First-principles data

| Compound | Symmetry | System | Theory | Result |
|---|---|---|---|---|
| rhombohedral BeTe | R-3m, #166 | - | r2SCAN+D3(BJ) | lattice constant a 3.943 Å; lattice constant c 20.82 Å |
| hexagonal In3Au2 | P63/mmc, #194 | - | PET-OMAD-S (machine-learned potential) | bulk modulus 72 GPa |
| orthorhombic CuPd2Zr | Pmmn, #59 | substitutional Hf impurity at the Zr site, 1 in 8 | r²SCAN | lattice constant a 4.587 Å; lattice constant b 5.568 Å; lattice constant c 4.857 Å; mean distance from the doped site to its 12 nearest neighbours 2.798 Å; change in volume per atom -0.191 % |
| tetragonal Pd3CaSr2Sb4 | P-4m2, #115 | - | AM05 | density of states within about 0.4 eV of the Fermi level 0.431 states/eV per atom |